Computed values

SCAN run on orthorhombic ordered Sn₀.₂₅Si₀.₇₅O₂ in Cmmm, neutral missing Si atom (V(Si)) (site 1 of 2), 24 atoms per supercell, pure elements as reference (remark: doubtful: it includes the strain energy of another functional's geometry) finished: ΔEf = 13.93 eV
PBE+D3(BJ) run on rhombohedral MoAsF in R3m finished: effective mass of electrons = 0.84 m0
PBEsol run on rhombohedral Sn₂CGe in R3m finished: min. optical phonon freq. at Γ (imag. as negative) = 52.93 cm⁻¹
r2SCAN run on In3Ga2P3As2 in Cm, (010) surface, 6.2 Å film (remark: doubtful: it includes the strain energy of another functional's geometry) finished: surface energy = 0.72 J/m²
PBEsol run on rhombohedral ordered Sc₀.₇₅Al₀.₂₅N in R3̄m, neutral missing Sc atom (V(Sc)) (site 1 of 2), 32 atoms/cell (remark: doubtful: the moment doesn't fit the electron count, so bands are partly filled on this k-mesh) finished: total spin moment ms of the cell = 0.503 Bohr magnetons, largest on-site spin moment = 0.048 Bohr magnetons
PBEsol+D3(BJ) run on wurtzite AlN, (101̄0) surface, 13.5-Å-thick slab finished: valence band maximum below the vacuum level = 5.72 eV; vs expt.: AlN (P63mc): ionisation energy = 9.5 eV (air-exposed epitaxial film, unchanged after sputter and anneal, synchrotron ARUPS)
PET-OMat-S (machine-learned potential) run on MnP-type CrP in Pnma, (100) surface, 10.6-Å-thick slab finished: surface energy = 2.48 J/m²
r2SCAN+D4 run on trigonal EuMg₂Bi₂ in P3̄m1, (0001) surface, 7.6-Å-thick slab finished: net spin moment = 1.40 μB/atom
PBE run on monoclinic ordered Zr₀.₅Ti₀.₅O₂ in C2/m, (100) surface, 15.6-Å-thick slab finished: valence band maximum below the vacuum level = 6.08 eV
HSE06@PBE run on β-Zr₂N₂S, (112̄0) surface, 7.1-Å-thick slab finished: electron affinity χ = 3.53 eV
WC run on Ti2SiGe in C2/m, (100) surface, 8.7 Å film (remark: doubtful: it includes the strain energy of another functional's geometry) finished: surface energy = 1.23 J/m²
vdW-DF run on SiGe₃H, 2D sheet, F substitution at the outermost H sites finished: electron affinity χ = 6.77 eV